First-principles data

crystal  case  method  remark  result
silicon at the symmetric [1-10] tilt boundary Σ3 (112) of fcc copper  areal solute density 1.6 atoms/nm²  RPBE  the same calculation in r2SCAN missed its lab check  minimum segregation energy over all sites, relative to the most stable bulk Cu site (negative if bound) -0.16 eV
β-Si3N4(0001) with 6.0 NH2 and 6.0 NH per nm²  surface N atom (bonded to 2 H and Si, and to B of the adsorbate; donating an H bond to N; level with the adsorbate-free surface's top heavy atom) beside intact adsorbed BMe3, coverage 0.67 per nm²  PBEsol ΔSCF on r²SCAN+rVV10 geometries  its lab check passed, but had no case like this  N 1s core-level binding energy (CLBE, from the surface's pre-adsorption vacuum level, aligned to one measured peak) 402.77 eV; ΔEB(N 1s) relative to the substrate line 2.22 eV
capacitor at V = 0 (film: wurtzite Al0.67Sc0.33N (0001), both electrodes: TiN (111) with Ti termination)  8 cation planes thick, ordered alloy with zigzag chains of the rarer cation, at +2% biaxial strain, rock-salt TiN strained to fit the film, abrupt single-domain model  HSE06 band edges on the r²SCAN+rVV10 line-up  this method missed its lab check  electron injection barrier at the electrode from which the polarization points away 0.78 eV; electron barrier height for polarization directed toward the interface 1.83 eV; p-type Schottky barrier with polarisation pointing away from the interface 3.13 eV; hole SBH at the interface on the head side of the polarization vector 2.08 eV
splitting of chemisorbed SiHCH3 into adsorbed SiCH3 and a hydrogen adatom on Si-terminated WSi2(112) with the tetragonal structure  -  harmonic transition-state theory on r²SCAN+rVV10//rev-vdW-DF2  the same calculation in rev-vdW-DF2 missed its lab check on barriers; the barrier may be too low, as DFT didn't follow the whole path  log10 kf(200 °C) in s⁻¹ 7.2; log10 kf(300 °C) in s⁻¹ 8.2; log10 kf(400 °C) in s⁻¹ 8.9; log10 of the reverse rate coefficient in s⁻¹ per surface site at 300 °C, for unit coverages of the reacting species 5.6
C vacancy with N in place of Si beside it near the interface of SiO2 on the polar faces of 4H-SiC  Si-face (0001) 4H-SiC under study at interface 1 with SiO2, defect depth 3.8 Å in the 4H-SiC  TASK  one site in one model; the defect moves or rebonds away from this site; includes a wider rearrangement of the stack; a broken-symmetry spin state; the same calculation in HSE06 missed its lab check  position of the 0/-1 charge transition level relative to the valence-band maximum of 4H-SiC 1.14 eV
neutral Cr atom interacting with a neutral Br atom in vacuum  spin treatment: unrestricted, state: lowest found  scalar-relativistic r²SCAN  -  total spin squared ⟨S²⟩ at an interatomic distance of 1.2 Å 8.76; total spin squared ⟨S²⟩ at an interatomic distance of 1.3 Å 8.77; total spin squared ⟨S²⟩ at an interatomic distance of 1.4 Å 8.77; total spin squared ⟨S²⟩ at an interatomic distance of 1.5 Å 8.77; total spin squared ⟨S²⟩ at an interatomic distance of 1.6 Å 8.77; total spin squared ⟨S²⟩ at an interatomic distance of 1.8 Å 8.78
the Σ5 (310)[001] symmetric tilt grain boundary in diamond-cubic Ge  -  hybrid DFT (HSE06)  not checked against measurements  work of separation 1.97 J/m2
gaseous MoCl2(PMe3)2  name: dichlorobis(trimethylphosphine)molybdenum  r²SCAN-D4//ωB97X-D3(BJ)  a ground state's spin is unsure  electronic energy difference (triplet minus quintet) -0.08 eV
Si(100)-(2×1) with every dimer capped by one OH and one H, the OH groups aligned on one side of the row  S atom (in F4S, which has no bond to the surface; bonded to 4 F) of reacted SF6 (split into F4S (with no bond to the surface) and 2 × F (on Si)), areal coverage of 0.85 per square nanometer  HSE06 ΔSCF on r²SCAN+rVV10 geometries  its lab check passed, but had no case like this; other products may be lower; less sure, as electrons probably drifted into a level that the hole pulls down; a charge-transfer final state, so the main line may lie higher  S 2p3/2 core-level binding energy (CLBE, from the surface's pre-adsorption vacuum level, aligned to one measured peak) 174.32 eV
the gas-phase dissociative electron attachment e⁻ + VOBr2 → VOBr + Br⁻  -  ωB97M-V//ωB97X-D3(BJ)  not checked against measurements; unsure, as CCSD(T) disagrees  thermodynamic threshold (T = 0 K) -0.10 eV
the gas-phase dissociative electron attachment e⁻ + P2 → P⁻ + P  parent molecule: diphosphorus  CCSD(T)//ωB97X-D3(BJ)  not checked against measurements  thermodynamic threshold (T = 0 K) 4.15 eV
SnS monolayer (SnS structure type)  at +2% strain along the zigzag axis with the other axis held, in a form with no polar shift, on the polar form's lattice  DFT-LDA  not checked against measurements; the polar form has no barrier to reversal  total-energy difference E − E(polar) 1.31 meV per 4-atom cell